Calculations on Cd3 Hg2 O6 Zn1 [C2/m, no. 12] (C2/m order with 33% unlike pairs) with PBEsol yield an energy relative to the C2/m order with 67% unlike pairs of -17.54 meV/atom. With PET-OMat-S (machine-learned potential), we obtain for In3 La1 Se6 Y2 [C2/m, no. 12] (C2/m order with 56% unlike pairs) an energy relative to the C2/m order with 67% unlike pairs of 0.061 meV/atom. Calculations on Ag1 Au2 Cs1 Se2 [C2/m, no. 12] (C2/m order with 33% unlike pairs) with r2SCAN yield an energy relative to the C2/m order with 67% unlike pairs of 11.03 meV/atom. Calculations on HfSnPt2S8 [C2/c] with PBEsol yield an energy relative to the C2/m order with 67% unlike pairs of -9.189 meV/atom. With MACE-MPA-0 (machine-learned potential), we obtain for Ge2 Hf1 O8 Si1 [C2/m, no. 12] (C2/m order with 33% unlike pairs) an energy relative to the C2/m order with 67% unlike pairs of 20.62 meV/atom. Calculations on Ag1 Cu2 Fr1 S2 [C2/m, no. 12] (C2/m order with 33% unlike pairs) with mBEEF (remark: doubtful: it includes the strain energy of another functional's geometry) yield an energy relative to the C2/m order with 67% unlike pairs of 6.679 meV/atom. With PBEsol, we obtain for O6 Ta2 Ti1 [C2/m, no. 12] (C2/m order with 33% unlike pairs) (remark: doubtful) an energy relative to the C2/m order with 67% unlike pairs of -2.671 meV/atom.